Calculations on HgZn4S4Se in R3m with Stillinger-Weber (force field) yield a lowest Γ-point phonon frequency excluding acoustic modes (imaginary reported as negative) of 39.10 cm-1.
Calculations on Mo2SSe2Te in P3m1 (P3m1 order with 4% unlike pairs) with MACE-MPA-0+D3(BJ) (machine-learned potential) yield an energy measured from that of the P3m1 ordering with an unlike-pair fraction of 31% of 0.290 meV/atom.
With WC, we obtain for BaLiAgGeSe4 in I-4 (+1% uniaxial strain along [001]) a strain-induced change in total energy of 0.254 meV/atom and a tension-positive uniaxial stress of 0.300 GPa.
Calculations on tetragonal calcium lanthanum tantalum nitride Ca2LaTaN4 in I-4m2 with DFT-PBEsol yield a V/N of 14.0 Å^3/atom.
With AM05, we obtain for hexagonal As1 Ca4 O3 Rb1 in P-6m2 (uniaxial ε_[0001] = +1.6%, ε⊥ = 0) a theoretical direct band gap of 1.785 eV.
Calculations on orthorhombic ordered Sn0.5Si0.25Ge0.25Te2 in Pmmm with DFT-PBEsol yield a formation energy from the elements of 0.19 eV/atom.
With PET-OMat-S (machine-learned potential), we obtain for Ni4GeSi3 in R3 (-1.2% biaxial strain in the (0001) plane) a V/N of 11.8 Å^3/atom.
With DFT-PBEsol, we obtain for Mg3ZnSe4 in P3m1 (on the lattice of Cd3ZnSe4) an average nearest-neighbor distance of 2.566 angstrom and a ⟨dNN⟩ (Mg site, 4-fold coordination) of 2.608 angstrom.
Calculations on WMoO6 in Amm2 (-2% biaxial strain in the (001) plane) with HSE06@PBE yield a theoretical direct band gap of 3.245 eV.
Calculations on a 2D slab of Ge (germanium) with PBE+D3(BJ) yield a DOS within ~0.2 eV of EF of 0.174 states/eV per atom and a mean 2D Young's modulus of 48.72 N/m.
With EAM (force field), we obtain for tetragonal intermetallic AgCu in P4/mmm a bulk elastic modulus of 138 GPa.
With DFT (LDA), we obtain for a 2D slab of InI (indium(I) iodide) a theoretical E_gap of 1.85 eV.